Simulation summary

Compound  Space group  Case  Functional  Remark  Result
amorphous In-Ga-Zn-O (In:Ga:Zn = 2:1:1)  -  Ga atom (bonded to 4 O at 1.83 to 1.92 Å), quenched, defect-free, sample ID 3  LAK on r²SCAN geometries  such values missed their lab check; a learned potential made the glass  C_Q(⁷¹Ga) -18.1 MHz
gaseous SiF(NH2)2  -  name: diamidofluorosilicon  ωB97M-V without VV10//ωB97X-D3(BJ)  -  μ 1.97 D
hafnium zirconate (HfZrO4)  No. 7  O_i–O_i, polar orthorhombic phase, Hf and Zr in alternate (001) planes, charge -1, spin 1/2, about C1 symmetry, nucleus: O with 1 O at 2.01 Å, 2 Zr at 2.06 to 2.10 Å and 1 Hf at 2.31 Å, part of the defect, 2.01 Å from the atom with the most spin  HSE06  this charge is never the stable one  p-projected spin magnetization within the atom's PAW sphere 0.320 electrons
amorphous InGaZnO4  -  O atom (neighbours Zn at 1.97 Å (which has 5 O), Zn at 2.00 Å (4 O), Zn at 2.05 Å (4 O), In at 2.07 Å (5 O); 2.44 Å from the defect) at interstitial H (charge -1; as H on metal; nearest metals Zn at 1.6 Å, Zn at 1.8 Å, In at 2.7 Å, In at 2.7 Å and Zn at 3.2 Å)  HSE06 ΔSCF on r²SCAN geometries  not checked against measurements; a learned potential made the glass; usually not the lowest form at this charge; includes a lasting rearrangement of the glass; without the cell's charged background, about 0.2 eV higher per unit of positive charge  O 1s binding energy relative to the average for oxygen in the defect-free film -0.95 eV
bare monoclinic-phase HfO2 (-111) substrate  -  B atom (in B2H6; bonded to 3 H, and to O of the surface) of reacted B2H6 (rearranged), at a coverage of 0.76/nm²  HSE06 ΔSCF on r²SCAN+rVV10 geometries  its lab check passed, but had no case like this; other products may be lower  B 1s binding energy (referenced to the vacuum level of the adsorbate-free surface, calibrated to one measured line) 195.64 eV
*CH3NC(CH3)NC + *O → *CH2NC(CH3)NC + *OH on Ru(0001)  -  -  optB88-vdW//rev-vdW-DF2  not checked against measurements  Δ_rE for separately adsorbed species 0.44 eV
OH-terminated amorphous SiO2 (4.1 OH nm⁻²)  -  reaction O-H* + Ru(PhEt)(Et-chd) → O-Ru(PhEt)(Et-chd·H)* (Ru(PhEt)(Et-chd) = (1-ethyl-1,4-cyclohexadiene)(ethylbenzene)ruthenium) at a full inhibitor layer of butylphosphonic acid (bound by BuPO3H2 + OH* → PC4H10O3* + H2O; 3.4 per nm²), less one molecule per cell,, 1.45 nm² surface unit cell  HSE06-D3(BJ)//r²SCAN+rVV10  not checked against measurements; a spectator ligand has slipped on or left its metal; one patch of a glass that a learned potential made; the slab has a lower form  energy of the adsorbed products relative to the separated reactants 0.97 eV
amorphous TiO2 (4.1 OH/nm²) after the reaction Ru(dmbd)(CO)3 → Ru(dmbd)(CO)2* + CO  -  reaction Ru(dmbd)(CO)2* + H2 → Ru(dmbd)(CO)2(H2) (which leaves the surface), 1.46 nm² surface unit cell  optB88-vdW//r²SCAN+rVV10  not checked against measurements; one patch of a glass that a learned potential made  ΔE‡ (from the adsorbed state) 0.60 eV; transition-state level, with the zero of energy at the separated reactants 0.35 eV; energy of the adsorbed products relative to the separated reactants -0.11 eV; reaction energy from the separated reactants to the separated products 0.79 eV; reaction energy for desorption of the gaseous product 0.90 eV
aqueous-phase scission of the indium–antimony bond in In(OH)2(H2O)-SbH2 (a molecular model for InSb) by HCl  -  3 extra explicit H2O, [preassociated etchant] = 1 M, via initial coordination of the entering group to the metal  r²SCAN-D4/SMD//B3LYP-D4  this method missed its lab check; the change with temperature is unreliable; the metal has fewer neighbors than in many solids, so may react far more easily than its film; the metal may hold too few waters; ωB97M-V's barriers on metals are below measured ones  log10(k_Eyring/s⁻¹) per bond at 80 °C with 1 mol/L pre-associated etchant -5.9
hydroxylated monoclinic ZrO2(-111), with 4.5 bridging OH per nm²  -  reaction Ru(tmm)(CO)3 → Ru(tmm)(CO)2* + CO (Ru(tmm)(CO)3 = tricarbonyl(trimethylenemethane)ruthenium) at a full inhibitor layer of acetylacetone (enol) (bound by Hacac + OH* → C5H7O2* + H2O; 3.0 per nm²), less one molecule per cell,, 1.33 nm² cell, gas at 10 Pa  transition-state theory on r²SCAN+rVV10  not checked against measurements; a spectator ligand has slipped on or left its metal; the reference layer relaxed to a lower form; with estimated vibrations  log₁₀ of the net reaction rate per surface site (s⁻¹) at 150 °C, side reactions ignored -17.4; log₁₀ of the net reaction rate per surface site (s⁻¹) at 250 °C, side reactions ignored -14.2; log₁₀ of the net reaction rate per surface site (s⁻¹) at 350 °C, side reactions ignored -12.0
hydrogenated a-Si containing 10 atomic percent hydrogen (represented by H12Si108)  -  reaction Si-Si + H2O → Si-OH + H-Si of one molecule with one Si-Si bond, at one 2.43 Å bond picked for a low transition state and for a low product, with the attacked Si bonded to 4 Si, and the leaving Si to 4 Si at angles of 62°, 91° and 119° to the bond  rev-vdW-DF2 on r²SCAN+rVV10 geometries  the same calculation in r2SCAN+rVV10 missed its lab check on reaction energies; a learned potential made the glass; some cells of the glass have a lower form  ΔE_r with respect to the isolated gas molecule and the empty glass host (exothermic if < 0) -1.67 eV
the gas-phase dissociative ionization e⁻ + Ga(O2CH)3 → Ga(O2CH)2 + O2CH⁺ (rearranged) + 2 e⁻  -  -  B2GP-PLYP-D3(BJ)//ωB97X-D3(BJ)  not checked against measurements  thermochemical reaction threshold ΔE(0 K) 12.14 eV
SiH2F(GeH3) + H2O2 → SiH2F(OGeH3) + H2O (in water)  -  un-ionized molecules at 1 M in pure water, without explicit solvation  ωB97M-V/C-PCM//B3LYP-D4  checked against only a few measurements  free-energy change ΔG from reactants to products at 25 °C -462.4 kJ/mol
sapphire (aluminum(III) oxide)  -  Ru_Al, total magnetic moment 0 μB for q = -1 and 1 μB for q = -2  HISS  one charge is never the lowest (negative U); the carrier changes its orbital on the way; such barriers missed their lab check, and real ones can be far lower  activation barrier for capture of an electron at charge -1, Marcus model 0.10 eV
RhAl(110) slab with Al/Rh termination carrying adsorbed Al(N(CH3)2)Cl2  -  -  detailed balance with unit sticking on RPBE//rev-vdW-DF2  the same calculation in rev-vdW-DF2 missed its lab check on binding energies  log10 k_des (s⁻¹) at 200 °C 8.4; log10 k_des (s⁻¹) at 300 °C 10.0; log10 k_des (s⁻¹) at 400 °C 11.2
Ir(acac)(CO)2 + SiH4 → IrH(SiH3)(acac)(CO)2 (oxidative addition, gas phase)  -  acac: acetylacetonate  r²SCAN-D4//ωB97X-D3(BJ)  the same calculation in ωB97M-V missed its lab check on transition metals' reaction enthalpies  reaction enthalpy ΔH_r (298 K) -29.3 kJ/mol